Computed values

Q: What does SevenNet-0 (machine-learned potential) give for ordered Hf0.5Ti0.5O2(001) in P2/c (10.2 Å film)?
A: The surface energy γ is 1.06 J m-2.

Task: estimate the r2SCAN result for tin at the silicon position (SnSi) (site 2 of 2) in Si4TaTi3 in Pmmm (25% Sn).
Answer: lattice parameter a 3.664 Å, length of lattice vector b 4.560 Å, unit-cell parameter c 7.713 Å, mean dopant-site bond length (CN = 12) 2.915 Å and relative variation of the volume per atom 8.920 %

Q: What does LDA give for GeTiO3 in R-3?
A: The computed energy band gap is 1.02 eV.

Task: estimate the PBEsol result for HfSi8Ta2Ti4V in Cmmm.
Answer: computed energy band gap 0.00 eV

Task: estimate the PBE result for the (001) surface of LiAlO2 in P41212 (6.3 Å film).
Answer: mean nearest-neighbour distance 1.744 Å, height difference between the highest and lowest nuclei in the film 4.939 Å and minimum atomic pair distance r_min 1.676 Å

Q: What does PBE give for Ge2NiPd2Ru(001) in P-4m2 (19.5 Å film)?
A: The density of electronic states g(E) within roughly 0.2 eV on either side of the Fermi level is 0.914 states/eV per atom.

Task: estimate the LDA result for ordered Ga0.25Al0.75N(010) in Cm (7.8 Å film).
Answer: electron affinity (EA) 3.48 eV

Q: What does PBE+D3(BJ) give for a 2D sheet of Sb2Se3 in Pnma (1 layer)?
A: The cleaving energy is 0.55 J m-2.

Task: estimate the r2SCAN result for chalcopyrite As2GeMg.
Answer: volume per atom 24.6 Å3/atom

Task: estimate the PBE result for AuPdSn8(100) in C222 (9.9 Å film).
Answer: work function 4.23 eV

Task: estimate the PBE result for the (100) surface of LaY3P4 in I4/mmm (8.7 Å film).
Answer: surface energy γ 0.66 J m-2

Task: estimate the HSE06 result for Li2MgO4Zr(100) in I-4m2 (4.2 Å film).
Answer: electron affinity (EA) 1.18 eV

Task: estimate the r2SCAN result for a neutral missing carbon atom (VC) (site 3 of 3) in C5Hf8 in R-3m (26-atom cell).
Answer: mean radial displacement of the defect's first coordination shell (positive outward) 0.057 Å and maximum host-atom displacement 0.061 Å

Task: estimate the rSCAN result for the (11-20) surface of HgZnSSe in P3m1 (4.0 Å film).
Answer: IP 6.02 eV

Task: estimate the r2SCAN result for a neutral Ti-on-Nb antisite in Ti3NbCN3 in R3m (32-atom cell, from the pure elements) (remark: doubtful: it includes the strain energy of another functional's geometry).
Answer: E_form -1.32 eV

Task: estimate the revTPSS result for Al2In2GaAs2Sb3 in Pm (remark: doubtful: it includes the strain energy of another functional's geometry).
Answer: mixing energy relative to In4GaAs2Sb3 and Al4GaAs2Sb3 in the Cm structure 5.584 meV per atom

Q: What does revTPSS give for AlBiO3(100) in C2/m (11.8 Å film)?
A: The electron affinity (EA) is 3.39 eV.

Task: estimate the PBEsol result for Mg2Pb in Fm-3m.
Answer: density of electronic states g(E) within roughly 0.2 eV on either side of the Fermi level 0.099 states/eV per atom

Task: estimate the LDA result for the (11-20) surface of SnGe2SeTe2 in P3m1 (8.4 Å film).
Answer: electron affinity (EA) 4.27 eV

Q: What does PBE give for ordered Ga0.8Al0.2P in I-4 (remark: doubtful)?
A: The effective mass of electrons is 0.34 m0.

Q: What does r2SCAN give for InMg6Zn5 in Imm2?
A: The enthalpy of formation is -0.01 eV/atom.

Q: What does PBEsol give for Hg6SeTe5 in P3m1?
A: The lattice parameter a is 4.573 Å and the unit-cell parameter c is 22.38 Å.

Q: What does r2SCAN give for Al3Cu3Ru4(100) in C2/m (21.8 Å film)?
A: The work function is 4.03 eV.

Q: What does PBEsol give for a neutral Ga vacancy in GaAlAs2 in P2/m (32-atom cell)?
A: The mean radial displacement of the defect's first coordination shell (positive outward) is -0.023 Å and the maximum host-atom displacement is 0.677 Å.